Computed values

ScBiSe2Te, atomically thin sheet, parallel bilayer, Te over a deeper Se site of the adjacent layer by LDA -> binding energy of the two layers 0.308 J/m²
ZrNBr, sheet, two layers, turned 180°, Br over N by PET-OMat-S+D3(BJ) (machine-learned potential) -> binding energy of the two layers 0.307 J/m²
ZrSSe, atomically thin sheet, 2L, θ = 180°, S atop Zr by r²SCAN+rVV10 -> binding energy of the two layers 0.257 J/m²
tin sulfide SnS2, atomically thin sheet, bilayer, one layer rotated by 180°, S over deeper-lying S by r²SCAN+D3(BJ) -> binding energy of the two layers 0.266 J/m²
In2SeS, atomically thin sheet, parallel-stacked bilayer, S on top of Se by r²SCAN+D3(BJ) -> binding energy of the two layers 0.151 J/m²
GeSb2Se4, atomically thin sheet, bilayer, 0° twist, Se atop Se by LDA -> binding energy of the two layers 0.129 J/m²
WSSe, atomically thin sheet, parallel-stacked bilayer, Se on top of W by PBE+D3(BJ) -> binding energy of the two layers 0.536 J/m²
MoSSe, atomically thin sheet, 2L, θ = 0°, S-over-hollow registry by SevenNet-l3i5+D3(BJ) (machine-learned potential) -> binding energy of the two layers 0.516 J/m²
indium telluride InTe, atomically thin sheet, 2L, θ = 180°, Te atop In by PET-OMAD-S+D3(BJ) (machine-learned potential) -> binding energy of the two layers 0.480 J/m²
BSb, atomically thin sheet, bilayer, 0° twist, Sb atop Sb by LDA+SOC -> binding energy of the two layers 0.067 J/m²
platinum sulfide PtS2, atomically thin sheet, parallel-stacked bilayer, S on top of Pt by PBE+D3(BJ) -> binding energy of the two layers 0.411 J/m²
Zn2AsBr, sheet, two layers, turned 180°, Br over Br by LDA -> binding energy of the two layers 0.156 J/m²